DFT results

## Ge in Si(001) at +3% strain under Sb at Δμ = −0.2 eV
Our DFT code (LDA) results
surface energy σ: 0.621 J m-2
chemical potential for surface clearing: -0.957 eV
averaged surface stress: 0.354 N/m
separation from the nearest phase boundary: 0.72 eV
E_seg: -0.0585 eV

## In in the Ge(001) surface at a strain of −3% and Bi chemical potential Δμ = −0.25 eV
VASP (PBE) results
surface energy σ: 0.561 J m-2
averaged surface stress: -0.410 N/m
separation from the nearest phase boundary: 0.25 eV
E_seg: -0.436 eV